Computed values

formula  symmetry  case  theory  result
L12 AuCu₃  Pm3̄m  iron atom occupying a copper lattice site (FeCu), 1-in-24 replacement  DFT-PBEsol  mean density of states in a window of roughly ±0.4 eV centred on EF 0.375 states/eV per atom; near-EF spin polarization -21.72 %; total spin moment per cell 2.456 μB; maximum spin magnetic moment on a single atom 2.783 μB
intermetallic LaY₂ScIn₄  R3̄m  neutral indium-on-yttrium antisite defect (InY), 32 atoms/cell  r2SCAN+SOC  mean density of states in a window of roughly ±0.4 eV centred on EF 0.649 states/eV per atom
strontium zinc antimonide (SrZnSb₂)  P4/nmm  neutral vacancy on the antimony sublattice (VSb) (8-fold site), 32 atoms/cell  DFT-r2SCAN  mean density of states in a window of roughly ±0.4 eV centred on EF 0.225 states/eV per atom
GeSi₇  R3̄m  boron atom occupying a silicon lattice site (BSi) (next to 6 Si), 1-in-28 replacement  MS0  mean density of states in a window of roughly ±0.4 eV centred on EF 0.454 states/eV per atom
intermetallic Ti₃Pt  Pm3̄n  calcium atom occupying a platinum lattice site (CaPt), 1-in-8 replacement  DFT-r2SCAN  mean density of states in a window of roughly ±0.4 eV centred on EF 1.117 states/eV per atom
intermetallic LaGaBi₂  P6/mmm  -  r2SCAN+SOC  mean density of states in a window of roughly ±0.4 eV centred on EF 0.306 states/eV per atom
CsCl-type RhIn  Pm-3m  Cd substituting for Rh, 1 in 16  r2SCAN+rVV10  mean density of states in a window of roughly ±0.4 eV centred on EF 0.498 states/eV per atom
Hf2VTe6  C2/m  -  r2SCAN+D3(BJ)  mean density of states in a window of roughly ±0.4 eV centred on EF 0.517 states/eV per atom; maximum spin magnetic moment on a single atom 0.030 μB